DFT results

short-circuited Pt(111)/wurtzite AlN(0001)/Pt(111) capacitor, 8 cation layers thick, fcc Pt strained to match the film, abrupt interfaces, single domain by RPBE on r2SCAN+rVV10 geometries (remark: the same calculation in r2SCAN+rVV10 missed its lab check; an electrode reconstructed; includes any change in the interface's bonding) -> change in the electron barrier on polarization switching (pointing away from the electrode minus toward it) 0.02 eV